Calculated properties

InSr2 [Pnma, No. 62], spin-orbit: if heavy | anisotropic Eliashberg theory in r2SCAN | anisotropic Eliashberg Tc (r2SCAN, with any spin-orbit correction): 0.1 K
CdTe3 [I4/mcm] | r2SCAN+rVV10 | volumetric mass density: 6.58 g/cm3 | cohesion energy: 2.39 eV atom⁻¹ | electronic density of states at the Fermi level N(EF): 0.34 per eV per atom
Ac2S3(11-26) slab [R-3c, No. 167] | DFT-r2SCAN | E_surf: 0.70 J m⁻²
Nb4Ba5O15 [P-3m1, No. 164] | DFT-r2SCAN | bulk modulus B0: 122 GPa
Ni2LiAs [Fm-3m, No. 225] | DFT-r2SCAN | ΔHf: -0.32 eV atom⁻¹
pyrite-type MgTe2, temperature: 300 | Boltzmann equation in r2SCAN+rVV10 | average lattice thermal conductivity at room temperature from the Boltzmann transport equation with r2SCAN: 4.40 W m⁻¹ K⁻¹ | lowest directional κL at room temperature (r2SCAN, phonon BTE): 4.40 W m⁻¹ K⁻¹ | lattice thermal conductivity anisotropy ratio κ_max/κ_min at room temperature (BTE, r2SCAN): 1.00 | r2SCAN BTE mode-averaged phonon linewidth normalized by frequency at room temperature: 1.55 % | ratio of coherence conductivity κc to total lattice thermal conductivity κL at room temperature (BTE with the r2SCAN functional): 2.15 %
W2HgSmO8 [P-1, No. 2] | the Bethe-Salpeter equation (on r2SCAN's bands) | S1 exciton binding energy (BSE): 0.808 eV | energy of the first bright exciton relative to the lowest singlet exciton: 238 meV | energy of the first non-dark singlet exciton relative to the lowest singlet: 0.000 meV | total oscillator strength density of the lowest-lying bright exciton: 0.17 per nm³ | oscillator strength f of the lowest-energy bright exciton, maximized over light polarization: 0.5 per nm³ | singlet–triplet energy gap ΔEST: 363.4 meV
MgSb2I2 [P-3m1, No. 164] | r2SCAN+rVV10 | shear modulus μ: 12 GPa | E: 30 GPa
VPt2O6 [I4/m, No. 87], temperature: 300, grain: 50 | Boltzmann equation in r2SCAN+U | average phonon linewidth-to-frequency ratio at room temperature from the Boltzmann transport equation with r2SCAN+U: 0.47 % | relative contribution of phonon coherences to the lattice thermal conductivity at room temperature (BTE, r2SCAN+U): 0.65 %
In3TaS2 [R3m], (0001) surface | r2SCAN+rVV10 | E_surf: 0.52 J m⁻²
MnTiO3 [R3c] | r2SCAN+U, with HSE06's ε∞ | max. Gamma-point phonon frequency (incl. LO/TO splitting): 788 cm⁻¹ | Δn(0): 0.94
Y2BC2 [I4/mmm, No. 139] | DFT-PBEsol | shear modulus μ: 39 GPa | E: 106 GPa
Ac2O2S [P-3m1, No. 164] | DFT-r2SCAN | ΔHf: -3.41 eV atom⁻¹
Re3W6Ti [P4/mmm, No. 123] | DFT-r2SCAN | volumetric mass density: 18.30 g/cm3 | E_hull (compound itself excluded from the hull): 32 meV/atom | cohesion energy: 7.64 eV atom⁻¹ | electronic density of states at the Fermi level N(EF): 0.43 per eV per atom
Ge2Te3 [P-31m] | r2SCAN+rVV10 | computed VBM–CBM gap: 0.00 eV
zinc-blende InSb | DFT-HSE06 (remark: without spin-orbit coupling) | computed VBM–CBM gap: 0.26 eV [measured: band gap 0.17 eV (sphalerite, 300 K, direct)]
BiLaGeO6 [P312, No. 149], temperature: 300 | Boltzmann equation in PET-MAD, on a structure that the potential relaxed and DFT didn't | mean lattice thermal conductivity κL at room temperature (BTE, machine learning potential): 6.43 W m⁻¹ K⁻¹ | κL along the highest-κL direction (BTE, MLIP, 300 K): 6.78 W m⁻¹ K⁻¹ | lowest directional lattice thermal conductivity at room temperature from the Boltzmann transport equation with a machine-learning interatomic potential: 5.72 W m⁻¹ K⁻¹ | κph anisotropy ratio (max/min, 300 K, MLFF + BTE): 1.19 | isotropic average of κl at room temperature in the absence of isotopic disorder (MLFF-based Boltzmann transport calculation): 6.45 W m⁻¹ K⁻¹ | avg. phonon linewidth/frequency (300 K, BTE, ML potential): 1.40 %
ThRuP8 [P-31c] | DFT-r2SCAN | ΔHf: -0.58 eV atom⁻¹
AuSbS2 [P21/c, No. 14] | Boltzmann equation in the hybrid HSE06 (remark: relaxed again to an a axis 7% longer than its try's) | fractional contribution of the wave-like channel to κph at room temperature (BTE, HSE06 force constants): 14.00 % | ratio of κL along the most conductive direction to that along the least conductive at room temperature (Boltzmann transport, HSE06): 2.35 | lowest directional lattice thermal conductivity at room temperature from the Boltzmann transport equation with HSE06: 0.47 W m⁻¹ K⁻¹ | average phonon linewidth-to-frequency ratio at room temperature from the Boltzmann transport equation with HSE06: 2.80 % | orientation-averaged phonon thermal conductivity at room temperature calculated with the HSE06 hybrid functional: 0.70 W m⁻¹ K⁻¹
TlSe-type InGaSe2 [I4/mcm] | DFT-r2SCAN | volume: 26.1 A^3/atom
Mn3Sb2S6 [Cmc21, No. 36] | r2SCAN+rVV10 | volumetric mass density: 4.41 g/cm3 | E_hull (compound itself excluded from the hull): 42 meV/atom | cohesion energy: 3.84 eV atom⁻¹
Ge2B2O7 [C2/m, No. 12] | DFT-r2SCAN | volume: 8.5 A^3/atom
HfMg2N2 [P-3m1, No. 164] | r2SCAN+rVV10 | bulk modulus B0: 127 GPa
LaSr7Si16 [P6/mmm, No. 191] | r2SCAN+rVV10 | volumetric mass density: 3.73 g/cm3 | E_hull (compound itself excluded from the hull): 62 meV/atom | cohesion energy: 4.38 eV atom⁻¹ | electronic density of states at the Fermi level N(EF): 0.58 per eV per atom
Pt2Pd2Ni4Zn3CdO16 [C2, No. 5], temperature: 300, grain: 50 | Boltzmann equation in r2SCAN+U (remark: without scattering by spins) | κl,avg (300 K, phonon BTE, r2SCAN+U): 16.18 W m⁻¹ K⁻¹ | lattice thermal conductivity along the least conductive direction at room temperature (BTE, r2SCAN+U): 15.76 W m⁻¹ K⁻¹ | lattice thermal conductivity anisotropy κ_max/κ_min at room temperature (r2SCAN+U, BTE): 1.05 | r2SCAN+U direction-averaged lattice thermal conductivity κL for 50 nm grains at room temperature: 4.3 W m⁻¹ K⁻¹
K2Ge2O3 [I213, No. 199], carriers: both | a thermal average over PBEsol's bands (fitted to HSE06's) | hole transport effective mass m*σ from HSE06 bands: 0.348 m0
Sn2In6Cd2AsP9 [C2, No. 5] | r2SCAN+rVV10 | bulk modulus B0: 68 GPa
BiSrBaI [R3m, No. 160] | r2SCAN+rVV10 | shear modulus μ: 14 GPa | E: 34 GPa
K2HgCl4 [Cmmm] | DD-r2SCANH with spin-orbit coupling | computed VBM–CBM gap: 5.91 eV
AlNaAs4 [Pnma, No. 62] | r2SCAN+rVV10 | ΔHf: -0.36 eV atom⁻¹
Nb2ZrN [P4/nmm, No. 129] | DFT-r2SCAN | volumetric mass density: 7.97 g/cm3 | E_hull (compound itself excluded from the hull): 12 meV/atom | cohesion energy: 6.78 eV atom⁻¹ | electronic density of states at the Fermi level N(EF): 0.82 per eV per atom
Co7Fe [P-6m2, No. 187] | DFT-r2SCAN | magnetic moment per atom: 1.88 Bohr magnetons per atom